Simulation summary

Rb3ReO5 (P-1)
functional: r2SCAN0
remark: without LO-TO splitting
highest-frequency Γ mode without LO–TO splitting: 932 1/cm

NbTi3Zr2CsO13 (#2)
functional: r2SCANh
remark: without LO-TO splitting
highest-frequency Γ mode without LO–TO splitting: 967 1/cm

Ga2AlV3O12 (C2/m)
functional: r2SCAN+U
remark: without LO-TO splitting
highest-frequency Γ mode without LO–TO splitting: 974 1/cm

Mg3P2 (Ia-3)
functional: r2SCAN meta-GGA
remark: without LO-TO splitting
highest-frequency Γ mode without LO–TO splitting: 388 1/cm

AuAgK2S2 (#12)
functional: r2SCANh
remark: without LO-TO splitting
highest-frequency Γ mode without LO–TO splitting: 338 1/cm

ordered W0.6Mo0.4Te1.2S0.8 (#1)
functional: r2SCAN meta-GGA
remark: without LO-TO splitting
highest-frequency Γ mode without LO–TO splitting: 397 1/cm

Na12Sr2Ca(CN2)9 (P-3m1)
functional: r2SCAN meta-GGA
remark: without LO-TO splitting
highest-frequency Γ mode without LO–TO splitting: 2136 1/cm

Al2MgGeAs4 (#82)
functional: r2SCANh
remark: without LO-TO splitting
highest-frequency Γ mode without LO–TO splitting: 361 1/cm

Mg3CdTe4 (P-4m2)
functional: r2SCAN+rVV10
remark: without LO-TO splitting
highest-frequency Γ mode without LO–TO splitting: 286 1/cm

Ti2PoO6 (#15)
functional: HSE06 hybrid DFT
remark: without LO-TO splitting
highest-frequency Γ mode without LO–TO splitting: 734 1/cm

MgWO4 (C2/m)
functional: r2SCAN+U
remark: without LO-TO splitting
highest-frequency Γ mode without LO–TO splitting: 1019 1/cm
expt.: MgWO4 (wolframite, P2/c): highest zone-centre phonon 916.8 cm⁻¹ (298 K, highest Raman-active mode, Ag; infrared modes not listed, Raman spectroscopy)

chalcopyrite zinc silicon arsenide (#122)
functional: r2SCANh
remark: without LO-TO splitting
highest-frequency Γ mode without LO–TO splitting: 404 1/cm